Simulation summary

| crystal | space group | system | functional | result |
|---|---|---|---|---|
| chalcopyrite GaAgS₂ | I-42d | +1.5% [001] uniaxial strain, lateral dimensions fixed | PBEsol | energy relative to the unstrained cell 1.245 meV/atom; uniaxial stress, positive in tension 1.261 GPa |
| trigonal ZrTi₂S₄Se₂ | P3m1 | (0001) biaxial strain, ε = +0.5% | r2SCAN+D3(BJ) | energy relative to the unstrained cell 0.465 meV/atom; mean in-plane stress, positive in tension 0.774 GPa |
| tetragonal Sn₂ZnY | P4/nmm | (001) biaxial strain, ε = +0.5% | MACE-MPA-0 (machine-learned potential) | energy relative to the unstrained cell 0.415 meV/atom; mean in-plane stress, positive in tension 0.561 GPa |
| CsRbLa2O4 | P-6m2 | +3% biaxial strain in the (0001) plane | r2SCAN+D3(BJ) | energy relative to the unstrained cell 21.16 meV/atom; mean in-plane stress, positive in tension 5.398 GPa |
| SnSi3 | Cmcm | -1.5% biaxial strain in the (100) plane | GFN1-xTB (tight binding) | energy relative to the unstrained cell 3.705 meV/atom; mean in-plane stress, positive in tension -1.504 GPa |
| tetragonal rutile SnO₂ | - | (100)-plane biaxial strain: +1.5%, cell clamped out of plane | rigid-ion Morse (force field) | energy relative to the unstrained cell 7.993 meV/atom; mean in-plane stress, positive in tension 6.895 GPa |
| rhombohedral HgCdSTe | R3m | (10-10) biaxial strain, ε = -1.2% | Stillinger-Weber (force field) | energy relative to the unstrained cell 2.181 meV/atom; mean in-plane stress, positive in tension -1.012 GPa |
| delafossite InCuO₂ | R-3m | [11-20]–[1-100] shear strain: +2.4% | r2SCAN | energy relative to the unstrained cell 1.340 meV/atom; shear stress 1.308 GPa |